First-principles data

Calculations on the reaction O-Ni(iPr-amd)* + H2S → O-Ni(SH)* + HiPr-amd (co-reactant's ligand exchange; following O-H* + Ni(iPr-amd)2 → O-Ni(iPr-amd)* + HiPr-amd; the grafted Ni is bonded to one O and one OH of the surface; iPr-amd = N,N'-diisopropylacetamidinato) on α-cristobalite SiO2(101) with 4.9 single Si-OH groups per nm² (periodic surface cell, 1.63 nm²) with transition-state theory on r2SCAN+rVV10 (remark: this method missed its lab check on barriers; a lower path may exist; a spin crossing wasn't calculated; the products lie above the transition state; the reference surface isn't in its lowest form; the reference surface relaxed to a lower form) yield a log10 of the rate constant of crossing the barrier in s⁻¹ (from the adsorbed state, 300 °C) of 5.6 and a log10 of the rate constant of crossing the barrier in s⁻¹ (from the adsorbed state, 400 °C) of 6.6.